Simulation summary

According to SevenNet-0 (machine-learned potential), Hf3N3Zr (R3m) has a Voigt–Reuss–Hill shear modulus of 57.05 GPa, a Hill Young's modulus EH of 155.5 GPa, a second-order elastic constant C11 of 276.0 GPa, a second-order elastic constant C12 of 144.7 GPa, a second-order elastic constant C13 of 149.2 GPa and a second-order elastic constant C33 of 260.1 GPa. According to HSE06, AlAs6Ga3In2 (Pmm2) has a calculated widest band gap in the vicinity of the Fermi level of 1.045 eV and a calculated energy of the lowest unoccupied state relative to the highest occupied state of 1.045 eV.